ilmenite-type ZnGeO3 (space group R-3) by revTPSS (remark: doubtful: it includes the strain energy of another functional's geometry) → formation enthalpy -1.58 eV per atom
Zr2Pt3 (space group Cmcm) by r2SCAN meta-GGA → formation enthalpy -1.16 eV per atom
As$_{2}$B$_{7}$N$_{3}$Sb$_{2}$ (space group R3m) by revTPSS (remark: doubtful: it includes the strain energy of another functional's geometry) → formation enthalpy 0.48 eV per atom
RbBeSb (space group P63/mmc) by r2SCAN meta-GGA → formation enthalpy -0.33 eV per atom
Cu$_{2}$Ga$_{12}$LaSr (space group I4/mmm) by r2SCAN meta-GGA → formation enthalpy -0.39 eV per atom
ZnAl2O4 (space group P-42m) by PBEsol+D3 (remark: doubtful: it includes the strain energy of another functional's geometry) → formation enthalpy -2.48 eV per atom [expt.: ZnAl2O4 (gahnite, Fd-3m): formation enthalpy = -493.6 kcal/mol (298 K)]
2H-SSeW (space group P6$_{3}$mc) by SevenNet-l3i5 (machine-learned potential) (remark: doubtful: it includes the strain energy of another functional's geometry) → formation enthalpy -0.68 eV per atom
Ga$_{3}$MgMn$_{4}$ (space group R$\bar{3}$m) by DFT (PBEsol) → formation enthalpy 0.02 eV per atom